{"compound": "monoclinic Hf2Ta3", "space_group": "C2/m", "method": "PET-OMat-S (machine-learned potential)", "remark": "without LO-TO splitting", "highest-frequency Γ mode without LO–TO splitting [1/cm]": 129}
{"compound": "tetragonal CaY2Ru", "space_group": "P4/mmm", "method": "PBEsol", "remark": "without LO-TO splitting", "highest-frequency Γ mode without LO–TO splitting [1/cm]": 192}
{"compound": "triclinic Cd3Hg2STe4", "space_group": "P1", "method": "Stillinger-Weber (force field)", "remark": "without LO-TO splitting", "highest-frequency Γ mode without LO–TO splitting [1/cm]": 342}
{"compound": "RuNi4Ga5", "space_group": "P4/mmm", "method": "PBEsol", "remark": "without LO-TO splitting", "highest-frequency Γ mode without LO–TO splitting [1/cm]": 239}